Simulation summary

## Ru (202̄1) grain boundary with O at interstitial site 1
r2SCAN (CP2K, on a learned potential's structure, transmission mesh ang: 130) results
specific resistance: 0.801 fΩ m²

## Σ = 5 (210) CSL boundary in Cu containing one tight-site vacancy per 2-fold cell
LDA (CP2K, on a learned potential's structure, mesh ang: 28, transmission mesh ang: 130) results
specific resistance: 0.176 fΩ m²

## (314̄0) grain-boundary interface in ruthenium
LDA (CP2K, on a learned potential's structure) results
specific resistance: 0.715 fΩ m²

## a Σ3 twist (110) grain boundary in Cu with C in hole 1
LDA (SIESTA, on a learned potential's structure, single-ζ) results
specific resistance: 0.504 fΩ m²